First-principles data

crystal & symmetry & case & lab value & functional & remark & E_f [eV per atom] \\
\hline
O3PbZr & P4mm & - & - & GGA-PBEsol & - & -2.54 \\
AlO8ScTa2 & P2 & - & - & GGA-PBEsol & - & -3.14 \\
AlN2Sc & P4/mmm & - & - & RPBE & - & -1.21 \\
B4CoFe2Pt & Pm & - & - & GGA-PBEsol & - & -0.31 \\
CoGe2Pt3Si2 & Pm & - & - & GGA-PBE & - & -0.52 \\
AlC4SiTa6 & P-6m2 & - & - & LAK & doubtful: it includes the strain energy of another functional's geometry & -0.57 \\
MoSi3V3W2 & I4mm & - & - & r2SCAN meta-GGA & - & -0.20 \\
Hg3Se2Te & P63mc & - & - & GGA-PBEsol & - & -0.19 \\
CRuZr & P-62m & - & - & GGA-PBE & - & -0.32 \\
CuSnO2 & I4mm & - & - & DFT-LDA & - & -1.08 \\
GePt6SiTa & P-6 & - & - & GGA-PBEsol & - & -0.45 \\
Cu3Ru & Cmmm & - & - & GGA-PBE & doubtful: it includes the strain energy of another functional's geometry & 0.19 \\
Mn3Ni & Pm-3m & - & - & GGA-PBE & not the ground state & 0.03 \\
InGaAs2 & P4/mmm & - & - & PW91 & - & 0.13 \\
AlGaN2 & Pm & - & - & r2SCAN meta-GGA & - & -1.18 \\
MgO7Sn2Sr2 & P-421m & - & - & PBE+D3(BJ) & doubtful: it includes the strain energy of another functional's geometry & -2.15 \\
In3Ga3NSb5 & Cm & - & - & PET-OMAD-S (machine-learned potential) & - & -0.01 \\
Ca3CdF8 & Cmmm & - & - & GGA-PBE & - & -3.47 \\
S5Se3Sn4 & Cm & Cm-ordered, unlike-pair fraction 46% & - & r2SCAN+D3(BJ) & doubtful: it includes the strain energy of another functional's geometry & -0.53 \\
Ag3Sn2Ta3 & P4mm & - & - & DFT-LDA & - & 0.07 \\
Ge5N8Si & I-4 & - & - & GGA-PBE & doubtful: it includes the strain energy of another functional's geometry & -0.10 \\
Ni3Au3InSn & Pmm2 & - & - & PET-OMat-S (machine-learned potential) & - & 0.14 \\
AsIn3O6 & R3 & - & - & GGA-PBEsol & - & -1.45 \\
Fe2Mn2Ni5Pt & P4mm & - & - & GGA-PBEsol & doubtful: it includes the strain energy of another functional's geometry & 0.02 \\
Co2PdPtSi4 & Pm & - & - & GGA-PBE & - & -0.55 \\
Br4Tl2Zn & P21 & - & - & TPSS & doubtful: it includes the strain energy of another functional's geometry & -0.95 \\
CN2Nb2V & I4mm & - & - & r2SCAN meta-GGA & - & -1.03 \\
SSeZn2 & R3m & - & - & DFT-LDA & - & -0.78 \\
GeSi & I-4m2 & - & - & PW91 & - & 0.02 \\
rutile HfO2 & P42/mnm & - & HfO2 (phase not stated): formation enthalpy = -1094 kJ/mol & BLYP & doubtful: it includes the strain energy of another functional's geometry & -3.76 \\
Si2TiZr & Cmmm & - & - & GGA-PBEsol & - & -0.60 \\
AsBaCaI & Pmm2 & - & - & GGA-PBEsol & - & -1.17 \\